Crystal & Symmetry & Case & Method & Remark & Result \\
\hline
Zn$_2$Sb$_2$O$_7$ & C2/m, monoclinic & +1.2% uniaxial strain along [001] & hybrid DFT (HSE06) & - & calculated lowest direct band-gap energy E$_{dir}$ 3.602 eV; harmonic mean of the directional hole effective masses 2.844 m_e; E$_{strain}$ 0.205 meV per atom; tension-positive uniaxial stress 0.468 GPa \\
cubic perovskite BaNbO$_3$ & - & +1% biaxial strain in the (110) plane & DFT (r2SCAN) & - & mass density 6.627 g/cm3; mean distance to the closest neighbouring atom 2.220 Å; distance from niobium to the closest atom in its first coordination shell 2.052 Å; distance from Nb to its farthest first-shell neighbor 2.070 Å; strain perpendicular to the (110) plane -0.812 % \\
CsKLiSb & P2$_1$/m, monoclinic & - & DFT (PBEsol) & without LO-TO splitting & top zone-centre optical mode 453 cm⁻¹ \\
Hf$_2$SiGeO$_8$ & I-4m2, tetragonal & - & DSH & - & calculated lowest direct band-gap energy E$_{dir}$ 8.175 eV \\